Computed values

crystal  space group  theory  theoretical E_gap [eV]
intermetallic Rh₅Ir  P4/mmm, no. 123  DFT-HSE06  0.00